At the r2SCAN level, a Zn atom (with a share of the trapped electrons; neighbours O at 1.97, 1.98 and 2.06 Å; nearest metal In at 2.60 Å; 1.74 Å from the defect) at an O vacancy (charge 0; the missing O was bonded to 1 In and 2 Zn; nearest metals In at 1.3 Å, Zn at 1.7 Å, Zn at 2.7 Å, Zn at 2.8 Å and Zn at 3.2 Å) in amorphous InGaZnO_x (In/Ga/Zn molar ratio 5/1/6) (remark: a learned potential made the glass; includes a lasting rearrangement of the glass) shows a change in s-orbital occupation in the atomic sphere relative to the same atom in the defect-free structure of 0.05.
According to r2SCAN, an In atom (with a share of the trapped electrons; neighbours O at 2.11, 2.13, 2.18, 2.42 and 2.43 Å; nearest metal Ga at 2.63 Å; 3.1 Å from the defect) at interstitial H (charge -1; as a hydroxyl; nearest metals Ga at 2.5 Å, Ga at 2.5 Å, Ga at 2.6 Å, Ga at 2.6 Å and Ga at 2.9 Å) in amorphous In-Ga mixed oxide with a molar In-to-Ga ratio of 1:5 (remark: a learned potential made the glass; metals trap two of the electrons, and in HSE06 such forms are almost never as stable as charge +1; includes a lasting rearrangement of the glass) has a change in s-orbital occupation in the atomic sphere relative to the same atom in the defect-free structure of 0.07.
According to r2SCAN, an In atom (with a share of the trapped electrons; neighbours O at 2.16, 2.18, 2.25, 2.44 and 2.52 Å; nearest metal In at 3.24 Å; 2.05 Å from the defect) at an O vacancy (charge 0; the missing O was bonded to 4 In; nearest metals In at 1.8 Å, In at 2.0 Å, In at 2.4 Å, In at 2.6 Å and In at 3.3 Å) in amorphous In-Ga mixed oxide with a molar In-to-Ga ratio of 3:1 (remark: a learned potential made the glass; it may ionize in a larger cell) has a change in s-orbital occupation in the atomic sphere relative to the same atom in the defect-free structure of 0.09.
According to r2SCAN, an In atom (with a share of the trapped electrons; neighbours O at 2.02, 2.06, 2.13 and 2.14 Å; nearest metal In at 3.05 Å; 3.73 Å from the defect) at an O vacancy (charge 0; the missing O was bonded to 3 In and 1 Zn; nearest metals In at 1.6 Å, Zn at 1.8 Å, In at 2.0 Å, In at 2.9 Å and In at 3.7 Å) in amorphous In-Zn mixed oxide with a molar In-to-Zn ratio of 2:1 (remark: a learned potential made the glass; includes a lasting rearrangement of the glass) has a change in s-orbital occupation in the atomic sphere relative to the same atom in the defect-free structure of 0.07.
At the r2SCAN level, an In atom (with a share of the trapped electrons; neighbours O at 2.10, 2.15, 2.19, 2.33 and 2.60 Å; nearest metal In at 3.10 Å; 1.85 Å from the defect) at an O vacancy (charge 0; the missing O was bonded to 3 In; nearest metals In at 1.7 Å, In at 1.8 Å, In at 2.1 Å, In at 3.5 Å and In at 3.8 Å) in amorphous In-Zn oxide (In:Zn = 5:1) (remark: a learned potential made the glass; it may ionize in a larger cell) shows a change in s-orbital occupation in the atomic sphere relative to the same atom in the defect-free structure of 0.07.
According to r2SCAN, a Zn atom (with a share of the trapped electrons; neighbours O at 1.96, 2.03 and 2.06 Å; nearest metal Zn at 2.40 Å; 1.92 Å from the defect) at an O vacancy holding one H (charge -1; as H on metal; the missing O was bonded to 1 Ga and 3 Zn; nearest metals Zn at 1.8 Å, Zn at 1.9 Å, Zn at 1.9 Å, Ga at 2.3 Å and Zn at 3.2 Å) in amorphous Ga-Zn mixed oxide with a molar Ga-to-Zn ratio of 1:2 (remark: a learned potential made the glass; metals trap two of the electrons, and in HSE06 such forms are almost never as stable as charge +1) has a change in s-orbital occupation in the atomic sphere relative to the same atom in the defect-free structure of 0.09.
At the r2SCAN level, an In atom (with a share of the trapped electrons; neighbours O at 2.17, 2.21 and 2.23 Å; nearest metal Zn at 2.85 Å; 1.56 Å from the defect) at an O vacancy holding one H (charge -1; as H on metal; the missing O was bonded to 1 In and 3 Zn; nearest metals In at 1.6 Å, Zn at 2.0 Å, Zn at 2.0 Å, Zn at 2.2 Å and Zn at 3.1 Å) in amorphous InGaZnO_x (In/Ga/Zn molar ratio 2/1/3) (remark: a learned potential made the glass; it may ionize in a larger cell; metals trap two of the electrons, and in HSE06 such forms are almost never as stable as charge +1) shows a change in s-orbital occupation in the atomic sphere relative to the same atom in the defect-free structure of 0.20.
According to r2SCAN, an In atom (with a share of the trapped electrons; neighbours O at 2.11, 2.13 and 2.18 Å; nearest metal Ga at 2.75 Å; 1.49 Å from the defect) at an O vacancy (charge 0; the missing O was bonded to 1 In and 2 Ga; nearest metals In at 1.5 Å, Ga at 1.8 Å, Ga at 2.5 Å, Ga at 3.0 Å and Ga at 3.6 Å) in amorphous In-Ga mixed oxide with a molar In-to-Ga ratio of 1:1 (remark: a learned potential made the glass) has a change in s-orbital occupation in the atomic sphere relative to the same atom in the defect-free structure of 0.15.